With PBE, we obtain for Na$_{2}$MnVO$_{4}$ [No. 7] a crystal density of 3.13 g/cc, an energy above the lowest-energy combination of other phases of 98 meV/atom, a cohesive energy (E$_{coh}$) of 4.89 eV per atom and a density of states at the Fermi level of 0.35 per eV per atom. Calculations on LaCuS$_{2}$ [No. 14] (gap: HSE06, wavelength: 589, thickness: 500) with r2SCAN yield a calculated Kane parameter E$_{p}$ for the transition across the lowest direct bandgap of 0.98 eV.